DFT results

According to vdW-DF2, the (110) surface of LiPS3 in C2/m (22.5 Å film) (remark: doubtful: it includes the strain energy of another functional's geometry) has a surface energy per unit area of 0.25 J m⁻². According to LDA, the NiAs2(110) surface in #225 (8.3 Å thick film) has a surface energy per unit area of 0.90 J m⁻². According to PBEsol+U, the (110) surface of zinc-blende ZnS in F-43m (9.5 Å film) (remark: doubtful: it includes the strain energy of another functional's geometry) has a surface energy per unit area of 0.58 J m⁻². According to PBEsol, the ZrTiNbN3(010) surface in #44 (4.4 Å thick film) (remark: doubtful: it includes the strain energy of another functional's geometry) has a surface energy per unit area of 1.66 J m⁻². At the LDA level, the (11-20) surface of CsSbF6 in R-3 (11.3 Å film) shows a surface energy per unit area of 0.15 J m⁻². At the SevenNet-l3i5 (machine-learned potential) level, the WMoN2(100) surface in #44 (8.5 Å thick film) shows a surface energy per unit area of 1.64 J m⁻². According to PBEsol, the Ge3Si2C(010) surface in #8 (5.4 Å thick film) has a surface energy per unit area of 1.16 J m⁻². At the PBEsol level, the GeSiO4(110) surface in #20 (5.0 Å thick film) shows a surface energy per unit area of 0.59 J m⁻². According to PBE, the TiMo2Si6(001) surface in #21 (19.5 Å thick film) has a surface energy per unit area of 2.07 J m⁻². At the vdW-DF-cx level, the Al(110) surface in #225 (14.2 Å thick film) shows a surface energy per unit area of 1.28 J m⁻². Measurements on Al (Fm-3m) find a mean surface energy of 0.98 J/m² (crystal-vapor). At the LDA level, the LuNi2B2C(100) surface in #139 (6.9 Å thick film) (remark: doubtful: it includes the strain energy of another functional's geometry) shows a surface energy per unit area of 2.71 J m⁻². According to PW91, the Ga2AlSb3(11-20) surface in #156 (4.4 Å thick film) (remark: doubtful: it includes the strain energy of another functional's geometry) has a surface energy per unit area of 0.42 J m⁻². According to MS2, the SrGa2H2(11-20) surface in #164 (8.9 Å thick film) (remark: doubtful: it includes the strain energy of another functional's geometry) has a surface energy per unit area of 1.08 J m⁻². At the MACE-MPA-0+D3(BJ) (machine-learned potential) level, the TiGe2O6(001) surface in #5 (11.7 Å thick film) shows a surface energy per unit area of 0.67 J m⁻². According to PBE, the (11-20) surface of GaAl2PAs2 in P3m1 (5.9 Å film) (remark: doubtful: it includes the strain energy of another functional's geometry) has a surface energy per unit area of 0.75 J m⁻². At the r2SCAN+rVV10 level, the (101) surface of La2Pd2Cd in P4/mbm (7.0 Å film) (remark: doubtful: it includes the strain energy of another functional's geometry) shows a surface energy per unit area of 1.31 J m⁻². At the PBE level, the Ti3MoN2(100) surface in #44 (4.2 Å thick film) shows a surface energy per unit area of 1.76 J m⁻². According to r²SCAN, the (11-20) surface of WC-type MoN in P-6m2 (7.1 Å film) has a surface energy per unit area of 2.11 J m⁻². According to PBEsol, the Lu3Pt2NiBi3(010) surface in #44 (13.7 Å thick film) has a surface energy per unit area of 1.21 J m⁻². According to RPBE+D3, the beta-Ge3N4(0001) surface in #176 (7.7 Å thick film) (remark: doubtful: it includes the strain energy of another functional's geometry) has a surface energy per unit area of 2.11 J m⁻². According to PET-OMat-S (machine-learned potential), the Fe2GaN3(010) surface in #44 (4.7 Å thick film) has a surface energy per unit area of 1.41 J m⁻². At the PBE+D3(BJ) level, the (11-20) surface of InGaSb2 in P3m1 (6.7 Å film) (remark: doubtful: it includes the strain energy of another functional's geometry) shows a surface energy per unit area of 0.55 J m⁻². According to PBE, the Au(110) surface in #229 (9.3 Å thick film) has a surface energy per unit area of 0.79 J m⁻². When Au (Fm-3m) is measured, the mean surface energy is 1.41 J/m² (near melting point). According to PBE+D3(BJ), the wurtzite MgTe(10-10) surface in #186 (4.0 Å thick film) has a surface energy per unit area of 0.44 J m⁻². According to PBEsol, the (001) surface of Li4PH in I41/a (12.1 Å film) has a surface energy per unit area of 0.73 J m⁻². According to WC, the SnS(010) surface in #62 (4.0 Å thick film) (remark: doubtful: it includes the strain energy of another functional's geometry) has a surface energy per unit area of 0.43 J m⁻². According to PBEsol, the (110) surface of orthorhombic tridymite (SiO2) in C2221 (8.7 Å film) has a surface energy per unit area of 1.08 J m⁻². Measurements on SiO2 (phase not stated) find a mean surface energy of 0.3 J/m². According to AM05, the FeSi-type RuSi(001) surface (4.7 Å thick film) (remark: doubtful: it includes the strain energy of another functional's geometry) has a surface energy per unit area of 2.33 J m⁻². According to r²SCAN, the (11-20) surface of wurtzite HgSe in P63mc (6.6 Å film) has a surface energy per unit area of 0.17 J m⁻². At the PBEsol level, the PdNiIn3(11-20) surface in #156 (6.7 Å thick film) shows a surface energy per unit area of 1.05 J m⁻². According to PW91, the (11-20) surface of CdZnTe2 in R3m (4.5 Å film) has a surface energy per unit area of 0.20 J m⁻². According to SCAN, the rock-salt SnSe(110) surface (6.3 Å thick film) has a surface energy per unit area of 0.53 J m⁻².